First-principles data

formula, symmetry, functional, remark, energy of formation [eV per atom]
monoclinic NaAuPbTe₂, No. 13, SCAN, doubtful: it includes the strain energy of another functional's geometry, -0.5
trigonal NbW₃TiC₅, No. 156, r²SCAN, -, -0.2
trigonal Zr₃C₂, No. 164, PET-MAD-S 1.6 (machine-learned potential), -, -0.9
rhombohedral KRhTe₂, No. 166, BEEF-vdW, -, -0.6
orthorhombic ordered Cs₀.₂₅Rb₀.₇₅HPo, No. 44, GGA-PBEsol, -, -0.5
cubic MgSc₂In, No. 225, GGA-PBEsol, -, -0.3
LaAuZn2Ga, Imm2, optB88-vdW, doubtful: it includes the strain energy of another functional's geometry, -0.5
tetragonal ScZn₂Ge, No. 123, LDA, -, -0.5